Crystal, Case, Functional, Remark, Result
gaseous InMe2I⁻, "doublet, anion of: iododimethylindium", ωB97X-D3(BJ), -, charge on the In atom from Hirshfeld population analysis (HPA) 0.12 e; Hirshfeld group charge of each methyl ligand -0.33 e; charge on the I atom from Hirshfeld population analysis (HPA) -0.47 e; In Hirshfeld spin population 0.70; Hirshfeld spin density on each methyl ligand 0.11; I Hirshfeld spin population 0.07
gaseous InH3(OH2)⁻, "doublet, in loosely held pieces, anion of: aquatrihydridoindium", ωB97X-D3(BJ), -, charge on the In atom from Hirshfeld population analysis (HPA) -0.21 e; In Hirshfeld spin population 0.83
gaseous In(OH)2⁻, "singlet, anion of: dihydroxoindium", ωB97X-D3(BJ), -, charge on the In atom from Hirshfeld population analysis (HPA) -0.06 e; least positive Hirshfeld partial charge on a hydroxide ligand -0.48 e; maximum Hirshfeld group charge q(OH) of an individual hydroxo ligand -0.46 e
gaseous InBr⁺, "doublet, cation of: indium monobromide", ωB97X-D3(BJ), -, charge on the In atom from Hirshfeld population analysis (HPA) 0.93 e; charge on the Br atom from Hirshfeld population analysis (HPA) 0.07 e; In Hirshfeld spin population 0.61; Br Hirshfeld spin population 0.39
gaseous In(dmae)⁺, "doublet, cation of: (2-dimethylaminoethoxo)indium", ωB97X-D3(BJ), -, charge on the In atom from Hirshfeld population analysis (HPA) 0.75 e; Hirshfeld charge on the 2-dimethylaminoethoxo ligand 0.25 e; In Hirshfeld spin population 0.69; Hirshfeld spin population on the 2-dimethylaminoethoxo ligand 0.31
gaseous InCl3(OMe2)⁺, "doublet, cation of: trichloro(dimethyl ether)indium", ωB97X-D3(BJ), -, charge on the In atom from Hirshfeld population analysis (HPA) 0.71 e; minimum Hirshfeld atomic charge q(Cl) -0.13 e; highest q_Hirshfeld among the Cl atoms 0.03 e; Hirshfeld charge on the dimethyl ether ligand 0.37 e; In Hirshfeld spin population 0.01; lowest Hirshfeld spin population among the chlorine atoms 0.00
gaseous InMe2(CH2Ph)⁻, "doublet, anion of: (benzyl)dimethylindium", ωB97X-D3(BJ), -, charge on the In atom from Hirshfeld population analysis (HPA) 0.14 e; Hirshfeld group charge of each methyl ligand -0.33 e; Hirshfeld charge on the benzyl ligand -0.47 e; In Hirshfeld spin population 0.72; Hirshfeld spin density on each methyl ligand 0.09; Hirshfeld spin population on the benzyl ligand 0.10
gaseous InCl(NEt2)⁻, "singlet, anion of: chloro(diethylamido)indium", ωB97X-D3(BJ), -, charge on the In atom from Hirshfeld population analysis (HPA) 0.00 e; charge on the Cl atom from Hirshfeld population analysis (HPA) -0.49 e; diethylamido (NEt2) Hirshfeld group charge -0.51 e
gaseous In(OMe)2⁺, "singlet, cation of: dimethoxoindium", ωB97X-D3(BJ), -, charge on the In atom from Hirshfeld population analysis (HPA) 1.14 e; Hirshfeld fragment charge of each methoxido ligand -0.07 e
gaseous InCl(NEt2)⁺, "singlet, cation of: chloro(diethylamido)indium", ωB97X-D3(BJ), the ion is at best metastable, charge on the In atom from Hirshfeld population analysis (HPA) 0.83 e; charge on the Cl atom from Hirshfeld population analysis (HPA) -0.09 e; diethylamido (NEt2) Hirshfeld group charge 0.25 e
gaseous InH(NH2), name: amidohydridoindium, ωB97X-D3(BJ), -, charge on the In atom from Hirshfeld population analysis (HPA) 0.37 e; Hirshfeld charge on the terminal H atom bonded to the central In -0.14 e; amido ligand charge (Hirshfeld) -0.24 e; In Hirshfeld spin population 0.76; Hirshfeld spin density on the terminal H of the central In atom 0.15; net spin population on the amido moiety in the Hirshfeld scheme 0.08
gaseous InMe2, name: dimethylindium, ωB97X-D3(BJ), -, charge on the In atom from Hirshfeld population analysis (HPA) 0.40 e; Hirshfeld group charge of each methyl ligand -0.20 e; In Hirshfeld spin population 0.70; Hirshfeld spin density on each methyl ligand 0.15
gaseous InMeCl2⁻, "doublet, anion of: dichloro(methyl)indium", ωB97X-D3(BJ), -, charge on the In atom from Hirshfeld population analysis (HPA) 0.19 e; total Hirshfeld charge of the methyl group -0.28 e; Hirshfeld charge per Cl atom -0.46 e; In Hirshfeld spin population 0.69; CH3 spin population (Hirshfeld) 0.17; spin population (Hirshfeld) of each chlorine atom 0.07
gaseous In(OAc), name: (acetato)indium, ωB97X-D3(BJ), -, charge on the In atom from Hirshfeld population analysis (HPA) 0.41 e; Hirshfeld charge on the acetato ligand -0.41 e
gaseous InMe3(py)⁺, "doublet, cation of: trimethyl(pyridine)indium", ωB97X-D3(BJ), -, charge on the In atom from Hirshfeld population analysis (HPA) 0.63 e; minimum Hirshfeld partial charge on any one CH3 ligand -0.09 e; most positive Hirshfeld ligand charge q(CH3) 0.18 e; Hirshfeld charge on the pyridine ligand 0.37 e; In Hirshfeld spin population 0.12; min. Hirshfeld spin on one Me ligand 0.04
gaseous InO⁺, "triplet, in loosely held pieces, cation of: indium monoxide", ωB97X-D3(BJ), -, charge on the In atom from Hirshfeld population analysis (HPA) 0.88 e; charge on the O atom from Hirshfeld population analysis (HPA) 0.12 e; In Hirshfeld spin population 0.01; O Hirshfeld spin population 1.99
gaseous InMe(OMe)⁻, "singlet, anion of: methoxo(methyl)indium", ωB97X-D3(BJ), -, charge on the In atom from Hirshfeld population analysis (HPA) -0.06 e; total Hirshfeld charge of the methyl group -0.41 e; Hirshfeld charge of the OMe group -0.53 e
gaseous InMe3⁺, "doublet, cation of: trimethylindium (TMIn)", ωB97X-D3(BJ), -, charge on the In atom from Hirshfeld population analysis (HPA) 0.81 e; minimum Hirshfeld partial charge on any one CH3 ligand -0.01 e; most positive Hirshfeld ligand charge q(CH3) 0.22 e; In Hirshfeld spin population 0.14; min. Hirshfeld spin on one Me ligand 0.04; maximum Hirshfeld spin on an individual methyl ligand 0.78
gaseous InH2, name: indium dihydride, ωB97X-D3(BJ), -, charge on the In atom from Hirshfeld population analysis (HPA) 0.30 e; Hirshfeld charge per H atom -0.15 e; In Hirshfeld spin population 0.78; spin population (Hirshfeld) of each hydrogen atom 0.11
gaseous InMe(NEt2)⁻, "singlet, anion of: (diethylamido)(methyl)indium", ωB97X-D3(BJ), -, charge on the In atom from Hirshfeld population analysis (HPA) -0.08 e; total Hirshfeld charge of the methyl group -0.40 e; diethylamido (NEt2) Hirshfeld group charge -0.52 e
gaseous InF3(CO)⁺, "doublet, rearranged, cation of: carbonyltrifluoroindium", ωB97X-D3(BJ), -, charge on the In atom from Hirshfeld population analysis (HPA) 1.19 e; minimum Hirshfeld atomic charge q(F) -0.23 e; highest q_Hirshfeld among the F atoms -0.04 e; In Hirshfeld spin population 0.01; lowest Hirshfeld spin population among the fluorine atoms 0.00; maximum Hirshfeld spin population on a single F atom 0.22
gaseous InI3⁻, "doublet, anion of: indium triiodide", ωB97X-D3(BJ), -, charge on the In atom from Hirshfeld population analysis (HPA) 0.13 e; Hirshfeld charge per I atom -0.38 e; In Hirshfeld spin population 0.58; spin population (Hirshfeld) of each iodine atom 0.14
gaseous InMe2(OPh)⁺, "doublet, cation of: dimethyl(phenoxo)indium", ωB97X-D3(BJ), -, charge on the In atom from Hirshfeld population analysis (HPA) 0.76 e; minimum Hirshfeld partial charge on any one CH3 ligand -0.07 e; most positive Hirshfeld ligand charge q(CH3) -0.05 e; Hirshfeld charge on the phenoxo ligand 0.35 e; In Hirshfeld spin population 0.01; Hirshfeld spin density on each methyl ligand 0
gaseous In(NCO)⁻, "doublet, anion of: (isocyanato)indium", ωB97X-D3(BJ), -, charge on the In atom from Hirshfeld population analysis (HPA) -0.35 e; Hirshfeld charge on the isocyanato ligand -0.65 e; In Hirshfeld spin population 0.94; Hirshfeld spin population on the isocyanato ligand 0.06
gaseous InI⁺, "doublet, cation of: indium monoiodide", ωB97X-D3(BJ), the ion may have a lower form, charge on the In atom from Hirshfeld population analysis (HPA) 0.83 e; charge on the I atom from Hirshfeld population analysis (HPA) 0.17 e; In Hirshfeld spin population 0.54; I Hirshfeld spin population 0.46
gaseous InH3(OMe2)⁺, "doublet, rearranged, cation of: (dimethyl ether)trihydridoindium", ωB97X-D3(BJ), DFT may falsely share the charge between the ion's pieces, charge on the In atom from Hirshfeld population analysis (HPA) 0.46 e; In Hirshfeld spin population 0.54
gaseous InCl3⁻, "doublet, anion of: indium trichloride", ωB97X-D3(BJ), -, charge on the In atom from Hirshfeld population analysis (HPA) 0.25 e; Hirshfeld charge per Cl atom -0.41 e; In Hirshfeld spin population 0.69; spin population (Hirshfeld) of each chlorine atom 0.10
gaseous InH2Et⁺, "doublet, cation of: ethyldihydridoindium", ωB97X-D3(BJ), -, charge on the In atom from Hirshfeld population analysis (HPA) 0.79 e; charge from Hirshfeld population analysis on each terminal H bound to the central In -0.05 e; Hirshfeld charge of the ethyl ligand 0.30 e; In Hirshfeld spin population 0.18; Hirshfeld spin on each terminal H bound directly to the central In 0.03; Hirshfeld spin pop. on Et 0.77
gaseous InMe2(NH3)⁻, "singlet, in loosely held pieces, anion of: amminedimethylindium", ωB97X-D3(BJ), -, charge on the In atom from Hirshfeld population analysis (HPA) -0.15 e
gaseous InEt⁺, "doublet, cation of: ethylindium", ωB97X-D3(BJ), -, charge on the In atom from Hirshfeld population analysis (HPA) 0.77 e; Hirshfeld charge of the ethyl ligand 0.23 e; In Hirshfeld spin population 0.31; Hirshfeld spin pop. on Et 0.69
gaseous InHCl2⁺, "doublet, cation of: dichlorohydridoindium", ωB97X-D3(BJ), -, charge on the In atom from Hirshfeld population analysis (HPA) 0.86 e; charge on the H atom from Hirshfeld population analysis (HPA) 0.01 e; Hirshfeld charge per Cl atom 0.07 e; In Hirshfeld spin population 0.01; H Hirshfeld spin population 0.00; spin population (Hirshfeld) of each chlorine atom 0.50
gaseous In(NMe3)⁺, "singlet, cation of: (trimethylamine)indium", ωB97X-D3(BJ), -, charge on the In atom from Hirshfeld population analysis (HPA) 0.62 e; Hirshfeld charge on the trimethylamine ligand 0.37 e